[ωB97M-V//ωB97X-D3(BJ)] gas-phase dissociation SiEtCl3⁻ → SiCl3⁻ + C2H5 (remark: not checked against measurements): D(0 K) = 1.15 eV
[RPBE//rev-vdW-DF2] CH3CH2I* → C2H5* + I* on Ir(111) (remark: further bonds break past the saddle): activation barrier relative to the adsorbed reactant = 0.28 eV, TS energy vs. gas-phase reactant = 0.13 eV
[HSE06-D3(BJ)//r2SCAN+rVV10] a-InGaZnO4 with a surface OH coverage of 6.9 per nm², reaction O-[C3H9Si]* + MoO2Cl2 → O-MoO2Cl* + [C3H9Si]Cl at a full inhibitor layer of (dimethylamino)trimethylsilane (bound by SiMe3(NMe2) + H* → SiC3H9* + C2H7N; 3.4 per nm²), less one molecule per cell,, 1.16 nm² periodic slab model (remark: not checked against measurements; an unconfirmed saddle; one patch of a glass that a learned potential made; other bonds change too; the slab has a lower form): transition-state energy relative to the separated reactants = 0.52 eV, activation barrier relative to the adsorbed state = 2.06 eV
[r2SCAN+rVV10//rev-vdW-DF2] the reaction Ti(N(CH3)2)(Cp)* → Ti(Cp)* + N(CH3)2* on Al-terminated γ-TiAl(110) (remark: this method puts whole depositions too far uphill; the energy of spin polarization is rev-vdW-DF2's; the slab's lower magnetic state isn't used): ΔE_rxn (species adsorbed separately) = 0.22 eV
[r2SCAN ΔSCF on r2SCAN+rVV10 geometries] hydroxylated m-HfO2(-111) with terminal and bridging OH coverages of 2.3 and 2.3 nm⁻², Hf atom (in C8H13HfO; bonded to O and 6 C, and to 2 O of the surface) of the adsorbed product of the step O-H* + Hf(MeCp)2Me(OMe) → O-Hf(MeCp)Me(OMe)* + MeCpH, surface coverage 0.76 nm⁻² (remark: its lab check passed, but had no case like this; the product may have lower forms; less sure for a transition metal in a compound): EB(Hf 4f7/2) − EB(substrate Hf 4f7/2) = -0.31 eV, initial-state contribution to the substrate-referenced hafnium 4f7/2 binding-energy shift = -0.25 eV, relaxation contribution to the Hf 4f7/2 chemical shift with respect to the substrate peak = -0.06 eV
[DFT-r2SCAN] wurtzite AlN (P63mc), N vacancy defect complexed with Al-site Ge, net charge 0 e (remark: such values missed their lab check, which had only other elements): initial-state contribution to the Al 2p XPS binding-energy shift from the pristine crystal, averaged over 2 atoms 2.3 Å from the defect centre = 0.43 eV, initial-state Al 2p BE shift vs. pristine bulk (one atom, 2.4 Å from defect center) = 0.41 eV, initial-state contribution to the Al 2p XPS binding-energy shift from the pristine crystal, averaged over 2 atoms 3.2 Å from the defect centre = 0.07 eV, initial-state Al 2p BE shift vs. pristine bulk (one atom, 4.0 Å from defect center) = -0.02 eV
[CCSD(T)//ωB97X-D3(BJ)] the gas-phase dissociation WF3Cl → WF3 + Cl (remark: not checked against measurements; a ground state's spin is unsure): energy required to break the bond at T = 0 K = 3.82 eV
[HSE06-D3(BJ)//r2SCAN+rVV10] amorphous Si3N4 surface with 4.3 NH2 nm⁻² and 4.3 NH nm⁻², Co(CO)3(NO) adsorbed, 1.16 nm² periodic slab model (remark: not checked against measurements; its electronic state is in doubt; one patch of a glass that a learned potential made; the reference surface relaxed to a lower form; the slab has a lower form): molecular adsorption energy, E(surface + molecule) − E(surface) − E(molecule) = -0.60 eV
[RPBE//rev-vdW-DF2] CH3C(O)2CHC(CH2)O* + O* → CH3C(O)2CC(CH2)O* + OH* step on the (211) surface of Rh (remark: not checked against measurements): ΔE_rxn (species adsorbed separately) = -0.13 eV
[PBEsol ΔSCF on r2SCAN+rVV10 geometries] clean (0001) surface of rhenium, surface Re atom (bonded to 9 Re; level with the surface's top heavy atom; one of 16 alike): rhenium 4f7/2 electron binding energy below the Fermi level after calibration against a single experimental peak = 40.22 eV, EB(Re 4f7/2) − EB(substrate Re 4f7/2) = -0.22 eV
[PBE0-D3(BJ)] gaseous [AlMe2(NMe2)]2: distance from the central Al to the ligand C atom = 1.966 Å, distance from the central Al to the ligand N atom = 1.973 Å, IAO net atomic charge on the central aluminum atom = 1.10 e, Q_Bader of the central Al = 2.38 e, M···M distance (M = central atom) = 2.788 Å
[LAK on r2SCAN geometries] amorphous indium gallium zinc oxide with an atomic ratio of In:Ga:Zn = 1:4:1, O vacancy (charge +1; the missing O was bonded to 1 In and 2 Ga; nearest metals In at 1.4 Å, Ga at 1.8 Å, Ga at 3.2 Å, Ga at 3.3 Å and Ga at 3.4 Å) (remark: not checked against measurements; a learned potential made the glass; this form is never the stable one in HSE06): standard deviation of the full EPR spectrum due to In, Ga and H hyperfine splittings = 190.9 mT, residual In, Ga and H hyperfine-induced ESR width without the dominant nucleus (SD of the full spectrum about its centre) = 44.2 mT, PR_spin (fraction of cell, ≈170 atoms) = 0.048
[rev-vdW-DF2] 3-atom Ru cluster adsorbed on Si(111) whose top Si atoms each carry one CH3, lowest-energy isomer identified, without surface reaction (remark: the same calculation in r2SCAN+rVV10 missed its lab check; may include a change of the surface itself; an atom lies within the surface; includes the cost of raising sunken adatoms to the surface; rests on an intact structure that is metastable against reacting with the surface): Eb = [n E_adatom/slab − E_cluster/slab − (n − 1) E_slab]/n = -2.23 eV
[r2SCAN+rVV10] one Li atom on free-standing intact monolayer h-BN under 6% biaxial tension, adsorption site, 72-atom periodic sheet: ε_HOMO relative to E_vac on the atom's side = -2.87 eV, lowest unoccupied molecular orbital (LUMO) energy with respect to the vacuum on the atom's side of the sheet = -1.98 eV
[TASK] a-Al2O3/a-SiO2 interface with a nearby oxygen vacancy, distance to interface 1 = 1.7 Å, in a-SiO2, Si coordination number 2 (remark: one site in one model; not converged with the cell's size; the same calculation in HSE06 missed its lab check): disproportionation energy U_eff for 2 D^q → D^(q+1) + D^(q−1), q = +1 = -0.58 eV
[HISS] N occupying the oxygen site in amorphous 2:1:3 In-Ga-Zn oxide, in place of an O atom that had two Zn neighbors at 1.85 and 2.10 Å and one In neighbor at 2.15 Å (remark: a learned potential made the glass; not checked against measurements, and a related check on crystals missed; one site in one model): O vacancy filling energy relative to ½N2 (q = 0 empty, q = -1 filled, EF at the CBM, negative if exothermic) = 0.93 eV, O vacancy filling energy relative to ½N2 (q = +2 empty, q = -1 filled, EF at the CBM, negative if exothermic) = 0.48 eV
[RPBE] asymmetric 46.4° grain boundary (12 -11 5)/(16 -3 -5) (Σ29) in fluorite CoSi2 (remark: not checked against measurements; a lower structure may exist): grain boundary formation energy = 1.12 J m⁻²
[transition-state theory on optB88-vdW//r2SCAN+rVV10] a-Al2O3 with a surface OH coverage of 7.2 per nm², Mo(CO)6 adsorbed on a full inhibitor layer of butanoic acid (bound by nPrCOOH + OH* → C4H7O2* + H2O; 4.5 per nm²), surface cell area 1.11 nm², p = 10 Pa (remark: not checked against measurements; one patch of a glass that a learned potential made; the slab has a lower form; with estimated vibrations): log10 of the fractional coverage of physisorbed or chemisorbed intact molecules in equilibrium with the gas at 250 °C, not counting reactions = -7.2
[r2SCAN ΔSCF on r2SCAN+rVV10 geometries] (0001) surface of α-quartz (SiO2) with 9.7 geminal silanol groups per nm² (remark: its lab check passed, but had no case like this): Si 2p3/2 binding energy (interior line, about 5 Å deep, referenced to the vacuum level, calibrated to one measured line) = 108.69 eV, O 1s binding energy (interior line, about 5 Å deep, referenced to the vacuum level, calibrated to one measured line) = 538.00 eV
[a collision-limit estimate on CCSD(T)//PBE0-D3(BJ)] gas-phase reaction Si(OMe)3(OEt) → Si(OMe)3 + OEt (remark: not checked against measurements): maximum possible log10 k∞ at 200 °C, k∞ in s⁻¹ = -37.9, maximum possible log10 k∞ at 300 °C, k∞ in s⁻¹ = -27.8, maximum possible log10 k∞ at 400 °C, k∞ in s⁻¹ = -20.6
[DFT (LDA)] w-Al0.67Sc0.33N:Y with Y at 8.33% of cation sites, (0001) film, equibiaxial strain -1%, one SQS realization, cell contents Al28Sc16Y4N48 (remark: not checked against measurements): a lattice parameter = 3.277 Å, lattice parameter c = 5.006 Å
[DFT-PBEsol] single Hf vacancy on HfSi2(001) (C49 phase, Hf/Si termination), ideal, unreconstructed surface (remark: the same calculation in r2SCAN missed its lab check on pure metals' adatoms; its lowest form is Si vacancy plus Si on Hf's site; a lower path may exist; this ideal face wouldn't be stable in equilibrium): barrier height for migration along the [100] direction = 2.13 eV, activation energy Q for [100] diffusion, formation plus migration, at exact stoichiometry and 300 °C = 2.96 eV, migration energy barrier Em along [100] with respect to the path's lowest metastable configuration = 2.13 eV, height of the saddle point above the unreconstructed defect for motion along [100] = 2.07 eV
[ωB97M(2)//PBE0-D3(BJ)] the gas-phase reaction [Lu(NEtMe)3]2 → 2 Lu(NEtMe)3 (remark: not checked against measurements): enthalpy of dissociation at 298 K = 264.0 kJ mol⁻¹
[rev-vdW-DF2 on r2SCAN+rVV10 geometries] amorphous Si2N2O network, reaction Si-N + H2 → Si-H + H-N of one molecule with one Si-N bond, for one typical Si–N bond of length 1.75 Å, Si bound to 1 O and 3 N, departing N bound to 3 Si, Si–N–Si angles of 119° and 132° to this bond (remark: barely checked against measurements; a learned potential made the glass; other bonds change too; probably about 0.2 eV too low, to judge by coupled cluster on molecules; the highest of 2 saddles): TS energy (relative to the isolated molecule and bare glass) = 2.94 eV, barrier height from the molecule's lowest-energy configuration adjacent to the bond = 2.47 eV
[r2SCAN+rVV10] perovskite SrTiO3 with 1 Zr for Ti in 4 formula units, (111) film at +2% biaxial strain, space group P1, pseudocubic axes a ≤ b ≤ c (remark: not checked against measurements; for one orientation of the dopants; the cell is polar, so this may be a frozen ferroelectric's response; omits the quantum motion that keeps real SrTiO3 non-polar; includes local shifts around the defects): ionic polarisation (point-charge model, formal valences) = 16.4 μC/cm²
[B2GP-PLYP-D3(BJ)//ωB97X-D3(BJ)] gas-phase dissociative ionization e⁻ + VCl3(OEt) → VCl2(OEt) + Cl⁺ + 2 e⁻ (remark: not checked against measurements): thermochemical threshold Eth(0 K) = 16.29 eV
[B2GP-PLYP-D3(BJ)//ωB97X-D3(BJ)] the gas-phase dissociation Y(EtCp)2 → Y(EtCp) + EtCp (remark: not checked against measurements; a ground state's spin is unsure): energy required to break the bond at T = 0 K = 4.23 eV
[DFT-r2SCAN] AlTa2C (P63/mmc), Cu diffusion by exchange with a vacancy, occupying the Al lattice site, associated with a missing Al atom: local magnetic moment on Cu in the transition state = 0.0 μB, defect relaxation volume in the saddle-point configuration = 0.2 Å^3, minimum Cu-Ta distance at the transition state = 2.81 Å, minimum Cu-Al distance at the transition state = 2.93 Å
[B2GP-PLYP-D3(BJ)//ωB97X-D3(BJ)] the gas-phase dissociative electron attachment e⁻ + Si(NsBu2) → Si⁻ + NsBu2 (remark: not checked against measurements): thermochemical threshold Eth(0 K) = 2.55 eV
[DFT-r2SCAN] HfZrO4 (Pc), Sc on Hf's site next to interstitial H, polar orthorhombic phase, Hf and Zr in alternate (001) planes, charge +1, C1 symmetry, local vibrational mode: the highest of 3, mainly a stretch of O-H: harmonic wavenumber = 3506 1/cm, harmonic frequency with the defect's H replaced by D = 2550 1/cm, harmonic LVM frequency with one ¹⁶O located 0.98 Å from the defect H replaced by ¹⁸O = 3495 1/cm
[DFT-r2SCAN] amorphous indium gallium zinc oxide with an atomic ratio of In:Ga:Zn = 1:1:2, O atom (bonded to 1 Ga and 2 Zn; 2.64 Å from the defect) at interstitial H (charge +1; as a hydroxyl; nearest metals Zn at 2.4 Å, Zn at 2.6 Å, Zn at 2.9 Å, In at 2.9 Å and In at 3.4 Å) (remark: such values missed their lab check; a learned potential made the glass): ¹⁷O quadrupolar coupling constant C_Q = 3.49 MHz, asymmetry parameter η of the electric field gradient tensor = 0.44
[HISS] silicon vacancy (V_Si) in the vicinity of the Si(001)-Si3N4 interface, 5.5 Å into the Si from interface 2, Si coordination 4 (remark: one site in one model; shallow levels aren't counted): ground-state charge state in the p-type limit (EF at the Si VBM) = 0.00 e, stable charge state at the Si CBM = -1 e